Simulation summary

diamond cubic Si in Fd-3m, Al on Si's site next to interstitial Cr, charge +1, spin 2, about Cs symmetry, nucleus: Si with 4 Si at 2.33 to 2.41 Å and 1 Cr at 2.55 Å, 2.55 Å from the atom with the most spin by PBEsol on HSE06 geometries (remark: the isotropic part lacks core polarization) → A_iso(²⁹Si) 5.80 MHz, axial component b of the ²⁹Si hyperfine tensor (A∥ = a + 2b) 0.97 MHz